Computed values

Task: estimate the PBEsol result for Ta2O5 (Pmmn) (at 5 GPa).
Answer: lowest Γ-point phonon frequency excluding acoustic modes (imaginary reported as negative) -34.17 cm⁻¹

As measured, unstrained Cu2MgS4Si (orthorhombic, Pmn21) has a band gap of 3.2 eV.
Task: estimate the HSE06 result for Cu<sub>2</sub>MgS<sub>4</sub>Si (I-42m) (+2.25% biaxial strain in the (001) plane).
Answer: calculated band gap 2.9 eV

Q: What does PBEsol give for BeF<sub>2</sub>H<sub>2</sub>Mg (C2)?
A: The static ε<sub>r</sub> is 4.

Task: estimate the BLYP result for damiaoite (In<sub>2</sub>Pt) (+2.4% biaxial strain in the (111) plane) (remark: doubtful).
Answer: energy difference ΔE with respect to the unstrained lattice 6.983 meV/atom

Q: What does LDA give for Sc2SSe2 (Immm)?
A: The bulk elastic modulus is 60 GPa.

Task: estimate the SCAN result for CdSnSe2 (P4/mmm) (on the lattice of CdHgSe2).
Answer: mean density of states in a window of roughly ±0.2 eV centred on E<sub>F</sub> 0.172 states/eV per atom and average electron speed at the Fermi level 7.685 10⁵ m/s

Q: What does HSE06 give for Br<sub>2</sub>I<sub>2</sub>MoO (C2/m) (+1.5% biaxial strain in the (001) plane, other dimensions held)?
A: The calculated band gap is 0.0 eV.

In experiments on GaSe (phase not stated), the formation enthalpy is -38 kcal/mol (298 K).
Q: What does r2SCAN+D3(BJ) give for GaSe (gallium monoselenide) (P6<sub>3</sub>/mmc)?
A: The formation energy from the elements is -0.3 eV/atom.

Q: What does HSE06 give for ordered BaTe<sub>0.2</sub>Se<sub>0.8</sub> (Immm)?
A: The calculated minimum vertical band gap is 2.678 eV.

Q: What does LDA give for PtS<sub>2</sub>Se<sub>4</sub>Zr<sub>2</sub> (P3m1) (remark: doubtful: the gap is so narrow that the bands may be crossed or inverted)?
A: The calculated band gap is 0.1 eV.

Q: What does PBEsol give for AsF<sub>5</sub>ORb<sub>2</sub> (I4mm)?
A: The average electron effective mass is 0.83 mₑ.

Q: What does MACE-MPA-0 (machine-learned potential) give for NaAlHfO4 (I-4)?
A: The lowest Γ-point phonon frequency excluding acoustic modes (imaginary reported as negative) is 118.2 cm⁻¹.

Q: What does PBEsol give for Al<sub>3</sub>MoPtTi (Amm2)?
A: The mean density of states in a window of roughly ±0.2 eV centred on E<sub>F</sub> is 0.310 states/eV per atom, the G<sub>H</sub> is 82.27 GPa, the isotropic Young's modulus in the Voigt–Reuss–Hill (VRH) scheme is 211.9 GPa, the VRH Poisson's ratio is 0.288, the longitudinal sound velocity v<sub>l</sub> (polycrystalline) is 5.944 km/s and the transverse sound velocity v<sub>t</sub> of the polycrystalline aggregate is 3.245 km/s.

Q: What does DSH give for AgGeLiO<sub>3</sub> (P2<sub>1</sub>2<sub>1</sub>2<sub>1</sub>)?
A: The calculated band gap is 4.0 eV.

Q: What does PET-OMAD-S (machine-learned potential) give for Ni<sub>3</sub>PtSb<sub>4</sub>Sc<sub>4</sub> (P-43m)?
A: The bulk elastic modulus is 108 GPa.

Q: What does rSCAN give for Au<sub>2</sub>GaMn (Fm-3m)?
A: The mean density of states in a window of roughly ±0.2 eV centred on E<sub>F</sub> is 0.370 states/eV per atom, the average electron speed at the Fermi level is 9.058 10⁵ m/s, the spin polarisation near the Fermi level is -24.82 % and the largest atomic spin magnetic moment is 4.135 μB.